DFT results

r²SCAN+rVV10 gives a shorted capacitor of wurtzite Al0.67Sc0.33N (0001) on Mo(110) and under Ru(0001) (8 cation planes thick, ordered alloy with zigzag chains of the rarer cation, bcc Mo and hcp Ru strained to fit the film, abrupt single-domain model, polarized away from the top interface) (remark: not checked against measurements) a mid-film out-of-plane polarization as a fraction of the bulk value of 99 %.
r²SCAN+rVV10 gives a shorted capacitor of tetragonal (P4mm) BaTiO3 (001) on SrO-ended SrRuO3(001) and under Ag(001) (17 cation planes thick, ending in TiO2, cubic perovskite SrRuO3 and fcc Ag strained to fit the film, abrupt single-domain model, polarized away from the top interface) (remark: not checked against measurements; carriers spilled into the film in r2SCAN+rVV10, so barriers and fields reflect a pinned band edge, not the interface) a mid-film out-of-plane polarization as a fraction of the bulk value of 104 %.
r²SCAN+rVV10 predicts that a shorted capacitor of polar (Pca21) Hf0.5Zr0.5O2 (001) between Ti-ended TiN(111) electrodes (8 cation planes thick, ordered alloy, rock-salt TiN strained to fit the film, abrupt single-domain model, polarization counted from cubic fluorite, with Pt in place of the metal of the electrode's first plane at its top interface, polarized away from the top interface) (remark: not checked against measurements; an electrode reconstructed; the film became distorted at an interface) has a mid-film out-of-plane polarization as a fraction of the bulk value of 54 %.
r²SCAN+rVV10 gives a PbZr₀.₅Ti₀.₅O₃(001) thin-film capacitor (polar tetragonal P4mm phase) with TiC(001) electrodes at zero bias (short circuit) (16 cation planes thick, ending in (Zr,Ti)O2 below and PbO above, ordered alloy, rock-salt TiC strained to fit the film, abrupt single-domain model, polarized away from the top interface) (remark: not checked against measurements; the electrode is strained by up to 7.7%; carriers spilled into the film in r2SCAN+rVV10, so barriers and fields reflect a pinned band edge, not the interface) a mid-film out-of-plane polarization as a fraction of the bulk value of 85 %.